Calculated properties

Pt2 Se6 Sn1, two-dimensional (2D) nanosheet; DFT-PBEsol; electron affinity 4.43 eV
Ga2Se3, (010) film, about 12 Å thick, with Te for the outermost Se; DFT-PBEsol; electron affinity 4.14 eV
rutile (TiO2), (100) face, d_slab = 9.2 Å; rSCAN; electron affinity 5.32 eV [experiment: TiO2 (rutile, P42/mnm): electron affinity = 4 eV (single crystal, derived from Au barrier height, assuming effective mass 9 m0, Au Schottky barrier)]
trigonal ordered Mg0.5Cd0.5S(11-20) [P3m1, No. 156], d_slab = 6.1 Å; DFT-PBEsol; electron affinity 3.64 eV
In5As3Sb2 [I-4m2], (100) surface, 4.4 Å film; DFT-PBEsol; electron affinity 3.83 eV
tetragonal Bi1 Cu1 O1 Se1(100) [P4/nmm, No. 129], d_slab = 3.9 Å; DFT-HSE06; electron affinity 3.17 eV
ferroelectric NaNO2(110), d_slab = 6.1 Å; DFT-r2SCAN; electron affinity 2.96 eV
rutile GeO2(100), d_slab = 11.2 Å; DFT-HSE06; electron affinity 6.20 eV